Simulation summary

r²SCAN shifted to the HSE06 gap run on PrWN3 in R3c, #161 finished: no(589 nm) = 3.90, index of refraction along c at a wavelength of 589 nm = 3.35